| Compound | Space group | Case | Functional | Computed band gap [eV] |
|---|---|---|---|---|
| GaAl$_4$P$_4$As(010) slab | Cm | slab thickness = 5.8 Å | hybrid DFT (HSE06) | 1.10 |
| intermetallic CaAu$_2$Al | R$\bar{3}$m | - | DFT (PBEsol) | 0.00 |